Calculated properties

Q: What does PBEsol give for orthorhombic VTaO₄ in Pnc2?
A: The density of electronic states g(E) within roughly 0.4 eV on either side of the Fermi level is 0.404 states/eV per atom and the spin polarisation near the Fermi level is 98.37 %.

Q: What does PW91 give for CoIr in P4/nmm (P4/nmm order with 17% unlike pairs)?
A: The density of electronic states g(E) within roughly 0.4 eV on either side of the Fermi level is 1.234 states/eV per atom, the spin polarisation near the Fermi level is -32.84 % and the maximum site-projected spin moment is 1.781 Bohr magnetons.

Q: What does GFN1-xTB (tight binding) give for AlB5P6 in P-62m (at 4 GPa)?
A: The density of electronic states g(E) within roughly 0.4 eV on either side of the Fermi level is 0.087 states/eV per atom.

Task: estimate the PBE result for Ta3Nb3V2N8 in P3m1.
Answer: density of electronic states g(E) within roughly 0.4 eV on either side of the Fermi level 0.132 states/eV per atom